PBEsol predicts that ZnYKCl6 in P312, #149 has a frequency of the lowest Γ-point optical mode (negative values denote imaginary frequencies) of 46.24 cm⁻¹, an average electronic part of the relative permittivity of 2.871, an isotropically averaged refractive index n(λ → ∞) of 1.694 and a birefringence n_∥ − n_⊥ relative to the optic axis of -0.123.
PET-OMat-S (machine-learned potential) gives Zr6LuSc in P-6m2, #187 a frequency of the lowest Γ-point optical mode (negative values denote imaginary frequencies) of 80.00 cm⁻¹.
PET-OMat-S (machine-learned potential) predicts that InCoFeZr in F-43m, #216 has a frequency of the lowest Γ-point optical mode (negative values denote imaginary frequencies) of 190.0 cm⁻¹.
PET-OMat-S (machine-learned potential) predicts that Ga2ZnCu9 in P4/mmm, #123 has a frequency of the lowest Γ-point optical mode (negative values denote imaginary frequencies) of 79.98 cm⁻¹.
PBEsol gives YCa3Te4 in Cmmm, #65 a frequency of the lowest Γ-point optical mode (negative values denote imaginary frequencies) of 55.68 cm⁻¹.
HSE06 gives Ga3W2Ti in Cmmm, #65 a frequency of the lowest Γ-point optical mode (negative values denote imaginary frequencies) of -32.77 cm⁻¹.
SevenNet-l3i5 (machine-learned potential) predicts that SnGaFe6 in P-6m2, #187 has a frequency of the lowest Γ-point optical mode (negative values denote imaginary frequencies) of 76.57 cm⁻¹.
PET-OMat-S (machine-learned potential) predicts that MoTi3B4 in R-3m, #166 has a frequency of the lowest Γ-point optical mode (negative values denote imaginary frequencies) of 146.4 cm⁻¹.
PBEsol predicts that K2LiAgBr2Cl2 in Pmm2 has a frequency of the lowest Γ-point optical mode (negative values denote imaginary frequencies) of 30.42 cm⁻¹, an E_onset (α = 10 μm⁻¹) of 4.056 eV, a reflectance R at λ = 589 nm of 9.714 %, a real part of the complex refractive index at 589 nm of 1.906, an extinction coefficient k at 589 nm of 0.000 and a real part of the complex refractive index at 193 nm of 2.258.
SevenNet-l3i5 (machine-learned potential) gives K2Sb2SSe3 in P1 a frequency of the lowest Γ-point optical mode (negative values denote imaginary frequencies) of 30.75 cm⁻¹.
PET-OMat-S (machine-learned potential) gives CuAgCo4 in Amm2, #38 a frequency of the lowest Γ-point optical mode (negative values denote imaginary frequencies) of 104.3 cm⁻¹.
rev-vdW-DF2 gives YSeF in C2/m, #12 a frequency of the lowest Γ-point optical mode (negative values denote imaginary frequencies) of 72.96 cm⁻¹.
PET-MAD-S 1.6 (machine-learned potential) gives Ag8In3Bi in R3m a frequency of the lowest Γ-point optical mode (negative values denote imaginary frequencies) of -37.14 cm⁻¹.
rVV10 predicts that C9H5N in P-1, #2 has a frequency of the lowest Γ-point optical mode (negative values denote imaginary frequencies) of 26.99 cm⁻¹.
SevenNet-0 (machine-learned potential) predicts that V3Ru2 in P4/mmm has a frequency of the lowest Γ-point optical mode (negative values denote imaginary frequencies) of 54.80 cm⁻¹.
PET-OMat-S (machine-learned potential) gives InCo4NiSe8 in F-43m a frequency of the lowest Γ-point optical mode (negative values denote imaginary frequencies) of -37.03 cm⁻¹.
PBEsol predicts that Ba2AlSbO6 in Fm-3m has a frequency of the lowest Γ-point optical mode (negative values denote imaginary frequencies) of 136.9 cm⁻¹, an average electronic part of the relative permittivity of 4.539, an isotropically averaged refractive index n(λ → ∞) of 2.130 and a birefringence n_∥ − n_⊥ relative to the optic axis of 0.000.
PBEsol gives PbN3I in P21/m, #11 a frequency of the lowest Γ-point optical mode (negative values denote imaginary frequencies) of 18.76 cm⁻¹, an average electronic part of the relative permittivity of 6.743, an E_onset (α = 10 μm⁻¹) of 2.352 eV, a reflectance R at λ = 589 nm of 29.75 %, a real part of the complex refractive index at 589 nm of 3.399 and an extinction coefficient k at 589 nm of 0.040.
MACE-MPA-0 (machine-learned potential) predicts that TaCo2 in Fd-3m has a frequency of the lowest Γ-point optical mode (negative values denote imaginary frequencies) of 68.74 cm⁻¹.
Stillinger-Weber (force field) gives Zn7STe6 in I-4m2, #119 a frequency of the lowest Γ-point optical mode (negative values denote imaginary frequencies) of 33.82 cm⁻¹.
PET-OMAD-S (machine-learned potential) gives Rh3Ir5 in I-4m2 a frequency of the lowest Γ-point optical mode (negative values denote imaginary frequencies) of 116.6 cm⁻¹.
PET-MAD-S 1.6 (machine-learned potential) gives Cs2ZrClBr5 in I4mm a frequency of the lowest Γ-point optical mode (negative values denote imaginary frequencies) of 24.11 cm⁻¹.
SevenNet-0 (machine-learned potential) gives PdZr2Si2 in C2/m, #12 a frequency of the lowest Γ-point optical mode (negative values denote imaginary frequencies) of 75.57 cm⁻¹.
rVV10 gives C6H14N4O4Te2 in P-1, #2 (at 1 GPa) a frequency of the lowest Γ-point optical mode (negative values denote imaginary frequencies) of 46.20 cm⁻¹.